First-principles data

Compound & Symmetry & System & Theory & Remark & Result \\
\hline
bare Ge(100), with buckled dimers (p(2×2)) & - & band of the antisymmetric C-H stretch of CH3 bonded to N (the lower in wavenumber of 2 such; 2 modes per cell) at the reacting site after the step Hf(NMe2)4 → Hf(NMe2)3* + NMe2*, 1.3 nm² cell & GGA-PBEsol & another conformer than in r2SCAN+rVV10; the product may have lower forms & harmonic vibrational frequency (intensity-weighted average) 2906 cm^-1 \\
amorphous InZnO_x (In/Zn = 1/3) & - & Zn atom (neighbours O at 1.83, 1.86 and 1.97 Å; nearest metal Zn at 2.91 Å; 2.24 Å from the defect) at an O vacancy (charge +2; the missing O was bonded to 1 In and 3 Zn; nearest metals Zn at 2.2 Å, Zn at 2.4 Å, Zn at 2.4 Å, In at 2.6 Å and Zn at 3.1 Å) & r²SCAN & not checked against measurements; a learned potential made the glass; without the cell's charged background, about 0.2 eV higher per unit of positive charge; with the core hole its sign may differ & initial-state zinc 1s core-electron binding energy minus its mean value in the film without defects 0.95 eV; initial-state chemical shift of the Zn 1s XPS binding energy from the same atom's defect-free value 1.35 eV \\
Zr substituting for Ta in amorphous Ta$_{75}$Si$_{25}$ & - & sample mean, one value per site & r²SCAN & a learned potential made the glass & Bader charge on the Zr atom 1.05 e; QTAIM atomic volume of Zr 14.1 Å³; magnetic moment per Zr atom 0 Bohr magnetons; distance between Zr and the closest atom 2.58 Å \\
Ir(EtCp)(chd) adsorbed on Ir(211) precovered with 7.7 NH per nm² & - & 1.82 nm² cell, chd: 1,3-cyclohexadiene & r2SCAN+rVV10//rev-vdW-DF2 & the same calculation in rev-vdW-DF2 missed its lab check on clean surfaces; an adsorbate's ring lies on the surface, and has nearly left its metal & adsorption energy (negative values indicate binding) -2.68 eV \\
gaseous GaOCl & - & name: chlorooxogallium & binary-encounter-Bethe (BEB) theory on G0W0 levels//ωB97X-D3(BJ) & not checked against measurements & total EI cross section (12 eV) 0.225 Å²; total EI cross section (15 eV) 1.07 Å²; total EI cross section (20 eV) 2.84 Å²; total EI cross section (30 eV) 5.17 Å²; total EI cross section (50 eV) 7.27 Å²; total EI cross section (70 eV) 7.83 Å² \\
ZrO$_2$(-111) (monoclinic, clean surface) & - & S atom (bonded to H and C, and to Zr of the surface; donating an H bond to O) of intact adsorbed BuSH, surface coverage 0.75 nm⁻² & PBEsol ΔSCF on r2SCAN+rVV10 geometries & not checked against measurements; at best metastable, as a reacted form is lower & core-level S 2p3/2 binding-energy shift (relative to S bonded to H and C in gaseous BuSH) -0.76 eV \\
hydroxylated α-Al2O3(0001), with 15.3 bridging OH per nm² & - & reaction O-H* + O-AlH2(NEtMe2)* → (O)2AlH(NEtMe2)* + H2 (later ligand exchange; following O-H* + AlH3(NEtMe2) → O-AlH2(NEtMe2)* + H2; the grafted Al is bonded to one O and one OH of the surface), 1.37 nm² cell & RPBE//r2SCAN+rVV10 & r2SCAN+rVV10 missed its lab check on barriers; the product probably has a lower form & reverse activation barrier E$_a$,r with respect to the adsorbed products 1.21 eV \\
amorphous In-Ga oxide (In:Ga = 1:2) & - & In atom (bonded to 6 O; 3.59 Å from the defect) at interstitial H (charge -1; as a hydroxyl; nearest metals Ga at 2.4 Å, In at 2.6 Å, Ga at 2.7 Å, Ga at 2.8 Å and Ga at 3.1 Å) & LAK on r2SCAN geometries & such values missed their lab check, which had only other elements; a learned potential made the glass; metals trap two of the electrons, and in HSE06 such forms are almost never as stable as charge +1; includes a lasting rearrangement of the glass & ¹¹⁵In NMR quadrupolar coupling parameter C_Q -181 MHz \\
EtCp ligand dissociation, Al(N(CH$_3$)$_2$)2(EtCp)* → Al(N(CH$_3$)$_2$)2* + (EtCp)*, on the Al-terminated Ni$_2$Al$_3$(10-11) surface & - & - & RPBE//rev-vdW-DF2 & an adsorbate's ring lies on the surface, and has nearly left its metal & reaction barrier measured from the adsorbed reactant 0.53 eV \\
SiF$_3$-NHCH$_3$ + HF + H$_3$O⁺ in water, first intermediate of Si-N bond cleavage (cluster model of SiCN) & - & 3 further explicit waters, etchant at 1 mol/L, its parts already together, associative path; at this point: adduct & B3LYP-D4/C-PCM & - & Si–N_LG distance (LG: leaving group) 1.894 Å; silicon–oxygen distance in the new bond 1.782 Å; ∠(new ligand–central atom–leaving group) 178 deg \\
cubic InAl$_3$P$_4$ (indium aluminum phosphide) & P-43m, No. 215 & Cr at the Al position, ordered alloy & DD-RSH-CAM & less sure for a partly filled d or f shell; a charge may not be stable; this method missed its lab check & donor level (0/+) above E$_v$ 0.08 eV; donor level (0/+) below E$_c$ 2.47 eV \\
wurtzite AlN & P63mc & Co on Al's site, charge +1, spin 5/2, about C3v symmetry, nucleus: Al with 4 N at 1.88 to 1.92 Å, 3.13 Å from the atom with the most spin, mean of 6 alike & r2SCAN on HSE06 geometries & the isotropic part lacks core polarization & ²⁷Al Fermi contact coupling A$_{iso}$ 1.29 MHz; ²⁷Al dipolar hyperfine coupling b (A$_∥$ = a$_{iso}$ + 2b) 0.84 MHz \\
Ti & P63/mmc & free-standing 1.86 nm thick (0001) film, 8 atomic layers, 300 K, current along [1-100] & PBEsol on rescaled r2SCAN geometries & not checked against measurements; functionals differ widely on its moments & ballistic Landauer conductance per width 19.5 G₀/nm; ballistic conductance per unit cross-sectional area 0.825 ×10¹⁵ S/m²; per-area ballistic conductance ratio (G/A)/(G/A)_bulk 1.31; conductivity ratio σ/σ$_{bulk}$ assuming equal, constant relaxation times 1.03; percentage of ballistic conductance carried by majority-spin electrons 50 % \\
gas-phase reaction AlMeCl2 + NH3 → AlMeCl(NH2) + HCl & - & - & PBE0-D3(BJ) & not checked against measurements & ΔS(298 K, 1 bar) for the reaction -9 J/(mol K) \\
rearranged form of amorphous Si3N4 with NH2 and NH & - & one impact of a neutral 5 eV O atom, incident along the normal, on a line that passes 1.12 Å from N 4.2 Å below the top and 0.41 Å from Si 5.2 Å below the top, slab at 0 K, depths below the host's highest atom, negative above it & r2SCAN molecular dynamics & the total energy wasn't well conserved; one trajectory, not a mean; a learned potential made the glass & kinetic energy carried by the projectile 1.2 fs into the trajectory 5.08 eV; kinetic energy carried by the projectile 9.2 fs into the trajectory 5.13 eV; kinetic energy carried by the projectile 17.2 fs into the trajectory 5.16 eV; kinetic energy carried by the projectile 25.2 fs into the trajectory 5.20 eV; kinetic energy carried by the projectile 33.1 fs into the trajectory 5.23 eV; kinetic energy carried by the projectile 41 fs into the trajectory 5.38 eV \\
Si$_2$H$_6$* → SiH$_3$SiH$_2$* + H* step on Si-terminated NiSi$_2$(111) at a PF$_3$ precoverage of 1.7 nm⁻² & - & surface cell area 1.15 nm² & rev-vdW-DF2 & not checked against measurements; an adsorbed state may be short-lived & surface reaction energy ΔE, each adsorbate in its own cell -0.85 eV \\